Calculations on triclinic C16H18ClNO (P-1) with r2SCAN with spin–orbit coupling yield a spin splitting of the valence band of 0.00 meV, a valence-band spin-splitting constant of 0.00 eV Å, a SOC-induced conduction-band spin splitting of 0.00 meV and a k-linear conduction-band spin-splitting coefficient of 0.00 eV Å.

Calculations on orthorhombic Al16Ir9La2 (Immm) with r2SCAN meta-GGA yield a plasma energy ħω_p of 3.64 eV, a root-mean-square Fermi velocity of 5.21 ×10⁵ m/s, a figure of merit ρ_0λ of 20.1 ×10⁻¹⁶ Ω m², a smallest intraband plasma frequency of 1.74 eV, a maximum Drude plasma frequency of 5.49 eV and a ρ × λ (best axis) of 9.17 ×10⁻¹⁶ Ω m².

Calculations on rhombohedral As3Ba8BiI4 (R-3m) with r2SCAN+rVV10 yield an average Ba Bader charge of 1.35 e, an average Bi Bader charge of -1.78 e, an average As Bader charge of -1.89 e and an average I Bader charge of -0.83 e.

Calculations on tetragonal AcF4Rb (P4/mmm) with r2SCAN meta-GGA yield a CBM effective mass of 0.53 mₑ.

Calculations on triclinic AgP2S6Sb (P-1) with r2SCAN+rVV10 yield a m_e* at 14° from [1−1−1] of 0.35 mₑ, a m_e* at 21° from [101] of 0.50 mₑ and a m_e* at 22° from [11−1] of 0.92 mₑ.

With r2SCAN meta-GGA, we obtain for tetragonal NbTi8 (I4/mmm) a plasma energy ħω_p of 4.45 eV, a root-mean-square Fermi velocity of 2.97 ×10⁵ m/s, a figure of merit ρ_0λ of 7.90 ×10⁻¹⁶ Ω m², a smallest intraband plasma frequency of 4.35 eV, a maximum Drude plasma frequency of 4.64 eV and a ρ × λ (best axis) of 7.11 ×10⁻¹⁶ Ω m².

Calculations on K5WO6 (C2/m) with r2SCAN meta-GGA yield a ρλ product along the least favorable axis of 241 ×10⁻¹⁶ Ω m² and a spin polarization of the current of -100 %.

Calculations on K3NaZr2Te6 (C2/m) with r2SCAN+rVV10 yield a mean K Bader volume of 22.2 Å³, a mean Na Bader volume of 9.8 Å³, a mean Zr Bader volume of 15.5 Å³ and a mean Te Bader volume of 48.5 Å³.